Computed values

Calculations on MnSbTe (001) [#14] (5.9 Å film) with BEEF-vdW yield a density of states within about 0.2 eV of the Fermi level of 0.461 states/eV per atom, a spin polarisation near the Fermi level of 8.23 % and a largest spin moment on one atom of 3.000 μB.
With r2SCAN, we obtain for a neutral Rh-on-Ti antisite in TiRh7 [Fm-3m] (32-atom cell, Ti-rich) (remark: doubtful) a formation energy of 3.37 eV.
Calculations on intermetallic Ti5Co6Cu (001) [#71] (12.1 Å film) with PBEsol yield a density of states within about 0.2 eV of the Fermi level of 0.812 states/eV per atom.
Calculations on the (100) surface of Ti7Rh [Immm] (7.7 Å film) with LDA yield a calculated band gap of 0.00 eV.
With r²SCAN+D3(BJ)-ATM, we obtain for a neutral As vacancy in Ga3AlAs2Sb2 [Cmm2] (32-atom cell, from the pure elements) a formation energy of 3.61 eV.
With r²SCAN+SOC, we obtain for a W-for-Sc substitution in intermetallic ScZn2 [#189] (1 in 9) a density of states within about 0.4 eV of the Fermi level of 0.456 states/eV per atom.
With r2SCAN, we obtain for an In-for-Ni substitution in bunsenite (NiO) (1 in 16) (remark: not the ground state; doubtful) a spin polarisation near the Fermi level of -99.83 %.
Calculations on Co substituting for Mn in SrMnF5 [C2/c] (1 in 4) with LDA (remark: not the ground state; doubtful: the moment doesn't fit the electron count, so bands are partly filled on this k-mesh) yield a net spin moment of the cell of 15.33 μB and a largest spin moment on one atom of 3.526 μB.
With HSE06, we obtain for a (100)-oriented surface of cesium bromide (CsBr2) [#139] (12.2 Å film) a mean distance to the nearest neighbour of 2.935 Å, a distance between the film's outermost nuclei of 9.866 Å and a shortest distance between two atoms of 2.384 Å.
Calculations on Ag3AuCu2Ga4 [Amm2] with BEEF-vdW (remark: doubtful: it includes the strain energy of another functional's geometry) yield an energy of mixing from Ag2CuGa2 and Au2CuGa2 in the I4mm structure of -6.332 meV/atom.
With HSE06, we obtain for a W-for-Ti substitution in Ti2ZnN MAX phase (1 in 16) a substitution energy of 2.21 eV.
Calculations on a neutral As-on-Sb antisite in GaAlAsSb [P3m1] (36-atom cell) with MS2 yield a calculated gap between filled and empty levels of 0.000 eV.
With PBEsol, we obtain for an Ag-for-Ge substitution in scheelite ZrGeO4 (1 in 4) a substitution energy of 7.34 eV.
Calculations on a neutral O vacancy in scandium titanium tin oxide (Sc2Ti2Sn2O) [#139] (35-atom cell) with PBEsol yield a density of states within about 0.4 eV of the Fermi level of 0.895 states/eV per atom.
With r2SCAN, we obtain for Mn5B2Ga [#140] a density of states within about 0.4 eV of the Fermi level of 0.482 states/eV per atom, a spin polarisation near the Fermi level of 0.15 % and a largest spin moment on one atom of 2.879 μB.
Calculations on B substituting for Cu in chalcopyrite CuGaS2 [I-42d] (1 in 8) with HSE06 yield a calculated gap between filled and empty levels of 0.000 eV.
With r2SCAN, we obtain for a neutral P-on-Mn antisite defect in manganese palladium phosphide (MnPdP) [#157] (27-atom cell) a density of states within about 0.4 eV of the Fermi level of 0.522 states/eV per atom, a spin polarisation near the Fermi level of -14.41 %, a net spin moment of the cell of 21.77 μB and a largest spin moment on one atom of 3.229 μB.
With MVS, we obtain for the (100) surface of TaNiSi [Pnma] (9.2 Å film) a work function of 4.98 eV.
With PBEsol, we obtain for a (001)-oriented surface of vanadium aluminum selenide (V4AlSe8) [#216] (5.0 Å film) an ionization energy of 5.05 eV.
Calculations on scandium bismuth oxide (ScBiO3) [#62] with HSE06 yield a calculated smallest direct gap of 4.097 eV.
Calculations on an As-for-Ir substitution in L10 VIr [#123] (1 in 16) with HSE12s yield a density of states within about 0.4 eV of the Fermi level of 0.559 states/eV per atom.
With PBEsol+SOC, we obtain for the (110) surface of ScVFe2 [P4/mmm] (6.2 Å film) (remark: doubtful: it includes the strain energy of another functional's geometry) a surface energy of 2.41 J/m2.
Calculations on intermetallic Ba2SrMg (110) [#123] (18.3 Å film) with r²SCAN+SOC (remark: doubtful: the differences between the cells may be largely numerical noise or rounding) yield a work function of 2.52 eV.
With r2SCAN, we obtain for intermetallic Hf2Zr4CoIn2 [#38] a density of 8.791 g/cm³, a mean distance to the nearest neighbour of 2.822 Å, a lattice constant a of 3.371 Å, a lattice constant b of 13.99 Å, a lattice constant c of 8.093 Å and a mean distance from Zr to its 2 nearest neighbours of 2.692 Å.
With HSE12s, we obtain for a 2D form of hafnium tin selenide (HfSn2Se6) [#162] (2 layers) an ionization energy of 6.79 eV.
Calculations on a (100)-oriented surface of yttrium iridium silicide (YIrSi3) [#107] (4.2 Å film) with HSE06 (remark: doubtful: it includes the strain energy of another functional's geometry) yield a surface energy of 1.50 J/m2.
With r²SCAN+D3(BJ), we obtain for a Si-for-N substitution in H6NC2OCl [#11] (1 in 4) a net spin moment of the cell of 1 μB and a largest spin moment on one atom of 0.244 μB.
With BEEF-vdW, we obtain for a (11-20)-oriented surface of chromium gallium carbide (Cr2GaC) [#160] (8.5 Å film) (remark: doubtful: it includes the strain energy of another functional's geometry) a surface energy of 2.25 J/m2.
Calculations on L12 TaCo3 (311) (6.5 Å film) with optB88-vdW (remark: doubtful: it includes the strain energy of another functional's geometry) yield a surface energy of 3.25 J/m2.
Calculations on a Hf-for-W substitution in intermetallic NbWCr2 [#123] (1 in 8) with SevenNet-l3i5 (machine-learned potential) yield a substitution energy of 0.33 eV.
Calculations on a neutral Ru vacancy in YMnRuC2 [I-4m2] (25-atom cell) with HSE06 yield a density of states within about 0.4 eV of the Fermi level of 0.354 states/eV per atom, a spin polarisation near the Fermi level of -23.77 % and a largest spin moment on one atom of 2.453 μB.
With LAK, we obtain for a neutral Sb vacancy in Rb3K2AgSb2 [R-3m] (32-atom cell) a calculated widest gap near the Fermi level of 0.850 eV and a calculated gap between filled and empty levels of 0.000 eV.